Relaxed structures from a DFT study of CHCCHCC adsorbed on Al/Co-terminated CoAl(110) precovered with 4.4 O per nm²

They can include metastable forms and reference structures, such as a clean host or a free molecule. Learned potentials proposed many of the starting structures, and made any amorphous part.

A slab (Al32C5Co32H2O4), relaxed in rev-vdW-DF2 with the first 32 atoms held:
75
Lattice="9.8332 0 0 -3.2777 9.2708 0 0 0 22.5" pbc="T T F"
Al 0 0 6
Co 2.458 0 6
Al 4.917 0 6
Co 7.375 0 6
Co -0.819 2.318 6
Al 1.639 2.318 6
Co 4.097 2.318 6
Al 6.555 2.318 6
Al -1.639 4.635 6
Co 0.819 4.635 6
Al 3.278 4.635 6
Co 5.736 4.635 6
Co -2.458 6.953 6
Al 0 6.953 6
Co 2.458 6.953 6
Al 4.917 6.953 6
Co 0.819 1.159 8.007
Al 3.278 1.159 8.007
Co 5.736 1.159 8.007
Al 8.194 1.159 8.007
Al 0 3.477 8.007
Co 2.458 3.477 8.007
Al 4.917 3.477 8.007
Co 7.375 3.477 8.007
Co -0.819 5.794 8.007
Al 1.639 5.794 8.007
Co 4.097 5.794 8.007
Al 6.555 5.794 8.007
Al -1.639 8.112 8.007
Co 0.819 8.112 8.007
Al 3.278 8.112 8.007
Co 5.736 8.112 8.007
Al 4.932 6.919 9.929
Al 0.036 0.009 9.972
Al 4.912 0.001 9.98
Co -0.791 2.31 10
Al 6.558 2.317 10.014
Al -1.626 4.634 9.996
Co 0.833 4.632 10.005
Al 3.287 4.615 9.993
Co 5.746 4.617 10.034
Co 2.459 6.942 9.992
Co -2.457 6.954 10.038
Al -0.006 6.959 10.021
Co 4.108 9.258 9.982
Co 2.453 0.013 10.084
Al 1.667 2.312 10.124
Co 4.089 2.318 10.058
Co 5.748 8.039 11.831
Co 5.771 1.063 11.902
Co 7.531 3.427 11.907
Co -0.723 5.699 11.911
Co 4.196 5.81 11.892
Co 0.926 8.106 11.902
Al 8.099 1.179 12.04
Al 3.299 8.087 12.038
Co 0.589 1.002 12.103
Al 0.084 3.431 12.089
Co 2.525 3.752 12.078
Al 1.605 5.875 12.126
Al 5.001 3.493 12.294
Al 3.126 1.25 12.4
Al 6.582 5.775 12.364
Al -1.616 8.123 12.435
O 4.605 1.958 13.13
O 6.378 4.2 13.201
O -1.858 6.535 13.198
O -0.203 8.905 13.194
C 6.171 9.23 13.326
C 3.157 5.18 13.541
C 3.744 6.449 13.602
C 5.243 8.313 13.681
H 3.292 4.473 14.378
C 4.289 7.52 14.358
H 3.977 7.734 15.386

A slab (Al32C5Co32H2O4), relaxed in rev-vdW-DF2 with the first 32 atoms held:
75
Lattice="9.8332 0 0 -3.2777 9.2708 0 0 0 22.5" pbc="T T F"
Al 0 0 6
Co 2.458 0 6
Al 4.917 0 6
Co 7.375 0 6
Co -0.819 2.318 6
Al 1.639 2.318 6
Co 4.097 2.318 6
Al 6.555 2.318 6
Al -1.639 4.635 6
Co 0.819 4.635 6
Al 3.278 4.635 6
Co 5.736 4.635 6
Co -2.458 6.953 6
Al 0 6.953 6
Co 2.458 6.953 6
Al 4.917 6.953 6
Co 0.819 1.159 8.007
Al 3.278 1.159 8.007
Co 5.736 1.159 8.007
Al 8.194 1.159 8.007
Al 0 3.477 8.007
Co 2.458 3.477 8.007
Al 4.917 3.477 8.007
Co 7.375 3.477 8.007
Co -0.819 5.794 8.007
Al 1.639 5.794 8.007
Co 4.097 5.794 8.007
Al 6.555 5.794 8.007
Al -1.639 8.112 8.007
Co 0.819 8.112 8.007
Al 3.278 8.112 8.007
Co 5.736 8.112 8.007
Co -0.804 2.307 9.973
Al 1.681 2.329 10.007
Al 6.556 2.32 9.999
Co 0.843 4.622 9.994
Al 3.298 4.619 10.025
Al 8.19 4.636 9.994
Al 4.94 6.938 10.035
Al -0.005 6.955 10.007
Co 2.462 6.951 9.976
Al -3.267 9.242 9.971
Al 1.64 9.264 9.989
Co 4.108 9.255 9.985
Co 2.458 0.008 10.053
Co 4.099 2.319 10.053
Co 5.739 4.626 10.059
Co 7.373 6.954 10.075
Co 5.808 1.08 11.883
Co 0.775 1.19 11.891
Co 7.447 3.441 11.909
Co -0.736 5.704 11.902
Co 4.02 5.837 11.918
Co 0.924 8.059 11.897
Al 8.136 1.197 12.034
Al -0.032 3.466 12.017
Al 1.621 5.824 12.034
Co 5.748 8.26 12.033
Al 3.311 8.108 12.074
Co 2.384 3.546 12.193
Al 3.228 1.15 12.316
Al 4.887 3.496 12.325
Al 6.47 5.865 12.411
Al -1.659 8.081 12.417
O 4.65 1.9 13.114
O 6.259 4.258 13.187
O -1.862 6.483 13.189
O -0.241 8.855 13.172
C 9.739 0.09 13.313
C 0.537 1.153 13.83
C 1.87 3.084 14.02
C 2.696 4.113 13.961
H 3.228 4.783 14.635
C 1.098 2.103 14.663
H 0.987 2.085 15.752

A slab (Al32C5Co32H2O4), relaxed in rev-vdW-DF2 with the first 32 atoms held:
75
Lattice="9.8332 0 0 -3.2777 9.2708 0 0 0 22.5" pbc="T T F"
Al 0 0 6
Co 2.458 0 6
Al 4.917 0 6
Co 7.375 0 6
Co -0.819 2.318 6
Al 1.639 2.318 6
Co 4.097 2.318 6
Al 6.555 2.318 6
Al -1.639 4.635 6
Co 0.819 4.635 6
Al 3.278 4.635 6
Co 5.736 4.635 6
Co -2.458 6.953 6
Al 0 6.953 6
Co 2.458 6.953 6
Al 4.917 6.953 6
Co 0.819 1.159 8.007
Al 3.278 1.159 8.007
Co 5.736 1.159 8.007
Al 8.194 1.159 8.007
Al 0 3.477 8.007
Co 2.458 3.477 8.007
Al 4.917 3.477 8.007
Co 7.375 3.477 8.007
Co -0.819 5.794 8.007
Al 1.639 5.794 8.007
Co 4.097 5.794 8.007
Al 6.555 5.794 8.007
Al -1.639 8.112 8.007
Co 0.819 8.112 8.007
Al 3.278 8.112 8.007
Co 5.736 8.112 8.007
Al -0.003 0.025 10.034
Co 7.385 0.011 10.035
Al 1.614 2.315 9.982
Co 4.072 2.329 10.029
Al 6.525 2.31 9.988
Co 9 2.315 10.026
Co 0.808 4.63 10.018
Al 3.282 4.631 9.998
Co 5.733 4.648 10.017
Al 8.17 4.657 10.005
Co -2.455 6.956 10.029
Al -0.01 6.963 9.982
Co 2.464 6.97 10.009
Al 4.918 6.967 9.996
Co -0.819 9.265 10.012
Al 1.635 9.27 10.014
Co 7.305 3.469 11.847
Co 5.646 1.202 11.926
Co 4.061 5.855 11.904
Co 5.752 8.107 11.896
Co 0.931 1.253 12.001
Co 2.383 3.413 11.962
Co -0.785 5.848 11.951
Al 1.749 5.769 11.982
Co 0.693 8.067 11.991
Al 3.311 1.133 12.093
Al -0.127 3.545 12.153
Al 4.862 3.469 12.15
Al 3.238 8.098 12.167
Al -1.655 8.241 12.24
Al 6.567 5.731 12.327
Al 8.223 1.067 12.376
O 8.44 2.672 13.13
O 6.798 0.296 13.184
O 5.18 4.935 13.18
O 6.972 7.273 13.165
C 0.438 6.807 13.299
C 1.956 2.113 13.524
C 1.462 3.427 13.62
C 0.34 5.554 13.689
C 0.692 4.318 14.345
H 2.563 1.701 14.351
H 0.215 4.042 15.292

A slab (Al32C5Co32H2O4), relaxed in rev-vdW-DF2 with the first 32 atoms held:
75
Lattice="9.8332 0 0 -3.2777 9.2708 0 0 0 22.5" pbc="T T F"
Al 0 0 6
Co 2.458 0 6
Al 4.917 0 6
Co 7.375 0 6
Co -0.819 2.318 6
Al 1.639 2.318 6
Co 4.097 2.318 6
Al 6.555 2.318 6
Al -1.639 4.635 6
Co 0.819 4.635 6
Al 3.278 4.635 6
Co 5.736 4.635 6
Co -2.458 6.953 6
Al 0 6.953 6
Co 2.458 6.953 6
Al 4.917 6.953 6
Co 0.819 1.159 8.007
Al 3.278 1.159 8.007
Co 5.736 1.159 8.007
Al 8.194 1.159 8.007
Al 0 3.477 8.007
Co 2.458 3.477 8.007
Al 4.917 3.477 8.007
Co 7.375 3.477 8.007
Co -0.819 5.794 8.007
Al 1.639 5.794 8.007
Co 4.097 5.794 8.007
Al 6.555 5.794 8.007
Al -1.639 8.112 8.007
Co 0.819 8.112 8.007
Al 3.278 8.112 8.007
Co 5.736 8.112 8.007
Al -1.61 4.615 9.941
Co 2.457 0.004 10.021
Al 4.908 0.006 10.019
Co 7.395 0.007 10.04
Co -0.797 2.314 10.043
Al 1.658 2.304 10.014
Co 4.093 2.318 10.02
Al 6.563 2.311 9.978
Co 0.83 4.616 10.043
Al 3.293 4.642 10.024
Co 5.721 4.635 10.006
Al 0.009 6.948 9.978
Co 2.458 6.931 10.04
Co -2.463 6.968 10.006
Al 4.907 6.96 9.993
Al 6.554 9.254 10.024
Co 0.815 1.136 11.902
Co 5.833 1.19 11.912
Co 2.479 3.488 11.902
Co 7.433 3.532 11.867
Co -0.853 5.721 11.867
Al 6.598 5.764 11.947
Co 0.822 8.01 11.912
Al 3.179 8.181 12.014
Al 4.944 3.518 12.148
Co 4.187 5.891 12.052
Co 5.674 7.994 12.053
Al -1.67 8.071 12.15
Al 8.186 1.16 12.217
Al 1.635 5.802 12.217
Al 3.292 1.148 12.287
Al -0.067 3.525 12.649
O 4.611 2.046 13.156
O -0.392 8.876 13.157
O -0.314 1.856 13.256
O 1.424 4.313 13.257
C 7.97 4.795 13.254
C 5.455 6.571 13.544
C 4.33 7.364 13.49
C 7.291 5.274 14.267
H 3.809 7.731 14.386
C 6.227 6.025 14.646
H 5.937 6.229 15.681

A slab (Al32C5Co32H2O4), relaxed in rev-vdW-DF2 with the first 32 atoms held:
75
Lattice="9.8332 0 0 -3.2777 9.2708 0 0 0 22.5" pbc="T T F"
Al 0 0 6
Co 2.458 0 6
Al 4.917 0 6
Co 7.375 0 6
Co -0.819 2.318 6
Al 1.639 2.318 6
Co 4.097 2.318 6
Al 6.555 2.318 6
Al -1.639 4.635 6
Co 0.819 4.635 6
Al 3.278 4.635 6
Co 5.736 4.635 6
Co -2.458 6.953 6
Al 0 6.953 6
Co 2.458 6.953 6
Al 4.917 6.953 6
Co 0.819 1.159 8.007
Al 3.278 1.159 8.007
Co 5.736 1.159 8.007
Al 8.194 1.159 8.007
Al 0 3.477 8.007
Co 2.458 3.477 8.007
Al 4.917 3.477 8.007
Co 7.375 3.477 8.007
Co -0.819 5.794 8.007
Al 1.639 5.794 8.007
Co 4.097 5.794 8.007
Al 6.555 5.794 8.007
Al -1.639 8.112 8.007
Co 0.819 8.112 8.007
Al 3.278 8.112 8.007
Co 5.736 8.112 8.007
Al 4.892 0.018 9.992
Co 7.373 0.005 9.975
Al 1.647 2.332 9.994
Al 6.528 2.322 10.005
Co 9.01 2.314 9.986
Al 3.272 4.642 10.005
Al 8.16 4.624 10.011
Co 0.801 4.654 9.991
Al 4.912 6.949 9.987
Al -0.025 6.974 10.002
Co 2.458 6.96 9.976
Al -3.263 9.26 9.988
Co 2.448 0.014 10.051
Co 4.096 2.327 10.062
Co 5.736 4.64 10.081
Co 7.369 6.943 10.076
Co 0.793 1.21 11.884
Co 2.361 3.559 11.913
Co 4.003 5.879 11.897
Co 0.872 8.088 11.873
Co 5.679 8.133 11.874
Co 5.707 1.137 11.978
Al 8.293 1.085 12.011
Co -0.802 5.699 11.971
Co 7.408 3.28 12.052
Al 0.026 3.454 12.058
Al 1.622 5.825 12.069
Al 3.285 8.153 12.051
Al 4.908 3.484 12.341
Al 3.324 1.148 12.393
Al -1.565 8.053 12.409
Al 6.606 5.779 12.465
O 1.913 0.388 13.194
O 3.503 2.751 13.189
O 5.144 5.053 13.179
O 6.786 7.4 13.195
C -1.48 4.745 13.368
C 6.75 0.441 13.499
C 6.928 1.84 13.53
C 7.747 3.848 14.091
H 3.378 9.15 14.439
C 7.195 2.711 14.625
H 7.11 2.466 15.688

A slab (Al32Co32O4), relaxed in rev-vdW-DF2 with the first 32 atoms held:
68
Lattice="9.8332 0 0 -3.2777 9.2708 0 0 0 22.5" pbc="T T F"
Al 0 0 6
Co 2.458 0 6
Al 4.917 0 6
Co 7.375 0 6
Co -0.819 2.318 6
Al 1.639 2.318 6
Co 4.097 2.318 6
Al 6.555 2.318 6
Al -1.639 4.635 6
Co 0.819 4.635 6
Al 3.278 4.635 6
Co 5.736 4.635 6
Co -2.458 6.953 6
Al 0 6.953 6
Co 2.458 6.953 6
Al 4.917 6.953 6
Co 0.819 1.159 8.007
Al 3.278 1.159 8.007
Co 5.736 1.159 8.007
Al 8.194 1.159 8.007
Al 0 3.477 8.007
Co 2.458 3.477 8.007
Al 4.917 3.477 8.007
Co 7.375 3.477 8.007
Co -0.819 5.794 8.007
Al 1.639 5.794 8.007
Co 4.097 5.794 8.007
Al 6.555 5.794 8.007
Al -1.639 8.112 8.007
Co 0.819 8.112 8.007
Al 3.278 8.112 8.007
Co 5.736 8.112 8.007
Al 4.915 0.001 10.009
Co 7.365 0.007 9.975
Al 1.657 2.305 10
Al 6.554 2.319 10.009
Co 9.004 2.325 9.975
Co 0.809 4.642 9.975
Al 3.295 4.623 10
Al 8.192 4.637 10.008
Al 4.934 6.941 10
Al -0.002 6.954 10.009
Co 2.448 6.961 9.976
Al -3.261 9.258 10
Co 4.11 2.309 10.052
Co 5.748 4.627 10.052
Co -2.446 6.944 10.052
Co -0.807 9.262 10.052
Co 5.798 1.116 11.917
Co 0.74 1.215 11.893
Co 7.436 3.434 11.917
Co 2.379 3.533 11.893
Co -0.758 5.75 11.917
Co 4.017 5.851 11.893
Co 0.881 8.069 11.918
Co 5.657 8.168 11.893
Al 8.189 1.163 12.074
Al -0.005 3.48 12.074
Al 1.633 5.798 12.074
Al 3.273 8.116 12.074
Al 3.167 1.237 12.426
Al 4.806 3.555 12.425
Al 6.445 5.873 12.425
Al -1.75 8.19 12.426
O 4.649 1.928 13.174
O 6.288 4.246 13.175
O -1.906 6.562 13.175
O -0.268 8.881 13.175
